Calculated properties

a regular Si-O bond near the interface of amorphous La2O3 on amorphous SiO2 (2.7 Å into the amorphous SiO2 from interface 1, total charge 0, reaction: Si-O + H2O → Si-OH + H-O) was studied in HSE06 (remark: one path at one site in one model; more than one step, with one saddle converged; not checked against measurements), where its relative energy of the transition state (zero: separated neutral site and H₂O gas molecule) equals 1.02 eV.

The etch step (*O)3Si(OH) + HF(g) → (*O)2SiF(OH) + *OH (HF breaking the Si-O back bond) on a-SiO₂ slab carrying 1.4 free OH per nm² of surface (initial d(Si-O) = 1.62, 1.63, 1.65, 1.66 Å at the reacting Si, 1.66 Å bond broken, cell area 1.45 nm²) was studied in RPBE//r2SCAN+rVV10 (remark: r2SCAN+rVV10 missed its lab check on barriers; one patch of a glass that a learned potential made; one site of one small amorphous model; the surface is metastable, as it has a lower form), where its activation energy Ea with respect to the adsorbed reactant state equals 0.92 eV, its transition-state energy minus the sum of the isolated reactant energies equals 0.81 eV and its reverse barrier equals 2.18 eV.